{"formula": "rhombohedral Ni₂Ba₂Si", "sg": "No. 166", "xc": "r²SCAN+rVV10", "resistivity–mean free path product along the worst axis [×10⁻¹⁶ Ω m²]": 68.4, "transport spin polarisation [%]": 19}
{"formula": "orthorhombic TaCuK₂Se₄", "sg": "No. 70", "xc": "HSE06", "calculated smallest direct band-gap energy E_g,dir [eV]": 2.96, "calculated SOC-corrected band gap [eV]": 2.84, "calculated lowest direct bandgap including spin-orbit interaction [eV]": 2.93}
{"formula": "orthorhombic V₂InO₅", "sg": "No. 63", "xc": "r²SCAN+U", "number of 2p electrons per oxygen atom in filled states": 4.9, "occupied O 2p band center relative to the Fermi level [eV]": -4.59}
{"formula": "trigonal Bi₂Mg₂La", "sg": "No. 164", "xc": "r²SCAN+rVV10", "total DOS at the Fermi energy calculated with SOC [per eV per atom]": 0.51}